DFT results

crystal; space group; case; functional; remark; result
GaAl2As3; P3m1; (11-20) surface, 8.0 Å film; MS2; doubtful: it includes the strain energy of another functional's geometry; surface energy σ 0.82 J/m²
Cu3AgGe2S6; P1; -; BEEF-vdW; doubtful: it includes the strain energy of another functional's geometry; mixing enthalpy with respect to Cc Cu2GeS3 and Cc Ag2GeS3 9.798 meV per atom